Crystal, Space group, Case, Theory, Volume strain εV [%]
MgTiO3, R-3c, 12 GPa, GGA-PBEsol, -5.290